Calculated properties

alpha-aluminium oxide [R-3c, rhombohedral], Ga_Al-Cu_i associate, charge +2, spin 1/2, about C1 symmetry, nucleus: Cu with 6 O at 1.90 to 2.04 Å and 2 Al at 2.24 to 2.25 Å, part of the defect and with the most spin | r²SCAN on HSE06 geometries (remark: not checked against measurements) | nuclear quadrupole coupling constant e²qQ/h of ⁶³Cu: -110 MHz
P63mc phase of ZnO incorporating 2.6×10²¹ Mn atoms per cm³ in place of 6.25% of its Zn atoms, periodic dopants in charge state q = 0, undoped lattice parameters from r2SCAN, w/o SOC | LAK on r²SCAN geometries (remark: not checked against measurements) | impurity scattering potential for electrons (rms matrix element times cell volume) at q = 0.60 Å⁻¹ and 1.05 eV from the conduction band edge: 23 eV Å³
Ta4N5 [I4/m, tetragonal], Ru_N, lowest-energy inequivalent site, rich limits bounded by the elemental phases or spontaneous vacancy formation, competing compounds not considered | PBEsol on r²SCAN geometries (remark: not checked against measurements) | heat of solution of bulk ruthenium at the Ta-rich limit: 1.98 eV | heat of solution of bulk ruthenium at the N-rich limit: 4.25 eV
two-atom system of uncharged Tc and Re in free space, lowest electronic state found, unrestricted calculation | scalar-relativistic Hartree-Fock (remark: unlike r2SCAN's) | difference between the numbers of majority- and minority-spin electrons at 0.8 Å: 4 | difference between the numbers of majority- and minority-spin electrons at 1.1 Å: 4 | difference between the numbers of majority- and minority-spin electrons at 1.6 Å: 0.00 | difference between the numbers of majority- and minority-spin electrons at 1.8 Å: 0.00 | difference between the numbers of majority- and minority-spin electrons at 2 Å: 0.00
the aqueous cleavage of the Si-C bond of Si(OH)F2-CH3 (a cluster model of a low-k organosilicate) by two HF, 3 further explicit waters, etchant at 1 mol/L, its parts already together, associative path | LC-ωPBE-D3(BJ)/SMD//B3LYP-D4 (remark: this method missed its lab check) | ΔG(separated reactants → reactant complex) at 25 °C: 30.0 kJ mol⁻¹ | free energy of the adduct intermediate relative to the isolated reactants at 25 °C: 55.6 kJ mol⁻¹ | G_rel of TS2 (Si–C scission + 3 H transfers, 25 °C, zero at isolated reactants): 149.3 kJ mol⁻¹ | G_rel of the product complex (25 °C, reference: infinitely separated reactants): -81.3 kJ mol⁻¹
platinum (Pt) [Fm-3m, cubic], palladium replacing platinum at the 60-degree (1/2)⟨110⟩ dislocation, slip vector 1/2⟨110⟩ on (111), line sense along ⟨110⟩, one defect per 8.3 Å of dislocation length | r²SCAN on PBEsol geometries (remark: this method missed its lab check in other metals) | E_b to the dislocation, positive if attractive: 0.05 eV
bare Cu(100), surface Cu atom (bonded to 8 Cu, and to Zr of the adsorbate; 0.3 Å below the adsorbate-free surface's top heavy atom) beside intact adsorbed ZrCl4, coverage 0.99 per nm² | r²SCAN ΔSCF on r²SCAN+rVV10 geometries (remark: its lab check passed, but had no case like this) | E_B(Cu 2p3/2) (E_F = 0, calibrated to one experimental line): 933.27 eV | ΔBE(Cu 2p3/2) vs. the substrate peak: 0.46 eV | ΔBE_initial(Cu 2p3/2) vs. substrate peak: 0.71 eV | final-state component of the Cu 2p3/2 CLS (referenced to the substrate line): -0.25 eV
polar orthorhombic (Pca21) HfO2 with Y on 6.25% of the cation sites and compensating vacancies on 1.56% of the O sites, clamped to the polar phase's (001) plane at -3% biaxial strain, in its own lowest orientation, one quasi-random Hf30Y2O63 cell | HSE06 on r²SCAN+rVV10 geometries (remark: not checked against measurements) | total energy relative to the ferroelectric orthorhombic (Pca2_1) film: -71.5 meV per formula unit
F-covered amorphous HfO2 (6.7 F atoms/nm²), ligand transfer F* + Ga(CH3)3 → CH3* + GaF(CH3)2, which hands CH3 to a top Hf atom (originally bonded to 5 F and 1 O), 1.19 nm² slab cell | transition-state theory on rev-vdW-DF2//r²SCAN+rVV10 (remark: r2SCAN+rVV10 missed its lab check on barriers; a higher saddle may lie on the way; a lower path may exist; one patch of a glass that a learned potential made; the barrier may be largely the molecule's release from another site; the products lie above the transition state; the saddle may be that of another motion; the surface is metastable, as it has a lower form) | log10 of the reaction rate per free site (s⁻¹) from the gas at 1 Torr and 150 °C: -9.2 | log10 of the reaction rate per free site (s⁻¹) from the gas at 1 Torr and 250 °C: -7.4 | log10 of the reaction rate per free site (s⁻¹) from the gas at 1 Torr and 350 °C: -6.1 | log10 of the unimolecular rate constant in s⁻¹ at 150 °C, adsorbed state to transition state: -2.9 | log10 of the unimolecular rate constant in s⁻¹ at 250 °C, adsorbed state to transition state: 0.4 | log10 of the unimolecular rate constant in s⁻¹ at 350 °C, adsorbed state to transition state: 2.6
pristine p(2×2)-reconstructed Ge(100) with buckled dimers, O atom (bonded to 2 Ge of the surface) of adsorbed atomic O, adsorbed at an areal density of 0.78/nm² | r²SCAN ΔSCF on r²SCAN+rVV10 geometries (remark: not checked against measurements; a bond of the surface opens) | O 1s chemical shift referenced to the oxygen atom bonded to 2 H in the free H2O molecule: -5.15 eV | O 1s CLS in the initial-state approximation, relative to O bonded to 2 H in an isolated H2O molecule: 0.12 eV | final-state effect on the O 1s core-electron binding energy shift from O bonded to 2 H in gaseous H2O: -5.27 eV
homogeneous gas reaction in which RuH3(O)F and SiH4 swap ligands to yield RuH4(O) and SiH3F | r²SCAN-D4//ωB97X-D3(BJ) (remark: not checked against measurements; a species has a lower, rearranged form) | activation enthalpy at 298 K relative to the separated reactants on the singlet surface: 8.0 kJ mol⁻¹
amorphous indium gallium zinc oxide with an atomic ratio of In:Ga:Zn = 3:1:1, O atom (bonded to 4 In; 3.60 Å from the defect) at an O vacancy with one H 2.7 Å away (charge -1; as H on metal; the missing O was bonded to 4 In; the metals nearest to the vacant site are In at 1.9 Å, In at 2.3 Å, In at 2.6 Å, In at 2.7 Å and In at 2.8 Å) | LAK on r²SCAN geometries (remark: such values missed their lab check; a learned potential made the glass; it may ionize in a larger cell; metals trap two of the electrons, and in HSE06 such forms are almost never as stable as charge +1) | oxygen-17 quadrupolar coupling C_Q: -1.39 MHz
wurtzite gallium(III) nitride, Fe_Ga-In_Ga associate, charge +1, spin 2, about Cs symmetry, nucleus: Ga with 4 N at 1.93 to 1.96 Å, 3.24 Å from the atom with the most spin, mean of 2 alike | DD-PBE0 on HSE06 geometries | ⁶⁹Ga nuclear quadrupole coupling eQV_zz/h: 11.5 MHz | Voronoi atomic spin population ρ: 0.014 electrons
ordered Hf0.5Zr0.5O2 [Pc, monoclinic], Al_Zr-Sc_Hf associate, polar orthorhombic phase, Hf and Zr in alternate (001) planes, charge -1, spin 1/2, about C1 symmetry, nucleus: O with 2 Zr at 2.01 to 2.26 Å and 1 Hf at 2.13 Å, 2.63 Å from the atom with the most spin | PBEsol on HSE06 geometries (remark: this charge is never the stable one) | a_iso(¹⁷O): -8.51 MHz | axial component of the ¹⁷O hyperfine tensor, (A∥ − A_iso)/2: -15.8 MHz | electric quadrupole interaction constant eQV_zz/h of O-17: 1.68 MHz | Voronoi atomic spin population ρ: 0.099 electrons
aqueous cleavage of the Si-Si bond of SiH3-SiH3 (a cluster model of silicon) by F⁻, extra explicit waters: 2, etchant: 1 M, mechanism: associative | DLPNO-CCSD(T)/CBS//B3LYP-D4 plus ωB97M-V/SMD solvation (remark: this method missed its lab check) | ΔG(separated reactants → reactant complex) at 25 °C: 31.5 kJ mol⁻¹ | ΔG‡(TS1) vs. separated reactants (Si–F formation, 25 °C): 49.0 kJ mol⁻¹ | relative free energy ΔG of the adduct IM1 at 25 °C (separated reactants taken as zero): 43.9 kJ mol⁻¹ | ΔG of the second intermediate vs. separated reactants (bond broken, new group bound to the center, 25 °C): 75.1 kJ mol⁻¹ | Gibbs energy at 25 °C of the third reaction intermediate (bond broken, new group bonded to the center) minus that of the separated reactants: 73.7 kJ mol⁻¹ | G(TS4) − G(separated reactants) for H transfer at 25 °C: 74.0 kJ mol⁻¹
bare Mo(110), band of the scissor of NH2 bonded to two Mo (one mode per cell) at the reacting site before the step NH2* → NH* + H* (earlier: NH2 is adsorbed alone), 1.1 nm² cell | r²SCAN+rVV10 (remark: such values missed their lab check in r2SCAN+rVV10) | harmonic frequency: 1541 1/cm | ω_harm (D in place of H): 1136 1/cm